Task: estimate the DFT (r2SCAN) result for V_In near the a-HfO2/a-In2O3 interface (depth in a-In2O3 = 3.0 Å, relative to interface 1) (remark: one site in one model; the glass itself may hold the carrier; includes a wider rearrangement of the stack; the same calculation in HSE06 missed its lab check).
Answer: (+3/+1) charge transition level above the a-In2O3 VBM 0.12 eV and (+1/-1) charge transition level above the a-In2O3 VBM 0.72 eV